[HSE06] LiTiRhGe (F-43m) (remark: doubtful): harmonic average of the effective mass of holes over crystal directions = 0.801 mₑ
[HLE17] monoclinic Zn2Hg2Se2STe (Pm): harmonic average of the effective mass of holes over crystal directions = 0.223 mₑ
[r2SCAN] orthorhombic ScIn2N3 (Imm2): harmonic average of the effective mass of holes over crystal directions = 1.087 mₑ
[mBEEF] RbInPH (P63mc): harmonic average of the effective mass of holes over crystal directions = 0.301 mₑ
[r2SCAN+D3(BJ)] Cs2KYNb2O8 (P3m1) (remark: doubtful): harmonic average of the effective mass of holes over crystal directions = 3.432 mₑ
[PBEsol] rhombohedral SrScInSnO6 (R3) (remark: doubtful): harmonic average of the effective mass of holes over crystal directions = 2.512 mₑ
[HSE12s] triclinic LiAgIn2Se3S (P1): harmonic average of the effective mass of holes over crystal directions = 0.460 mₑ, Voigt–Reuss–Hill shear modulus = 16.20 GPa, aggregate Young's modulus Y (VRH) = 43.00 GPa, maximum zone-centre vibrational frequency of the computational cell = 340.2 cm⁻¹, ΔE_mix vs. I-4 LiAgIn2S4 and I-4 LiAgIn2Se4 = 2.243 meV/atom, Hill-averaged Poisson ratio = 0.327
[mBJ] SrPb3Se4 (Cmmm) (remark: doubtful): harmonic average of the effective mass of holes over crystal directions = 0.176 mₑ